First-principles data

When TiHf$_{2}$NbO$_{8}$ (#8) (-1.2% uniaxial strain along [001]) is calculated with DFT-r2SCAN, the lattice constant a is 10.90 Å, the lattice constant b is 3.943 Å, the lattice constant c is 7.782 Å, the density is 6.636 g/cm³, the mean distance to the nearest neighbour is 2.000 Å and the shortest distance from Nb to its first shell of neighbours is 1.971 Å.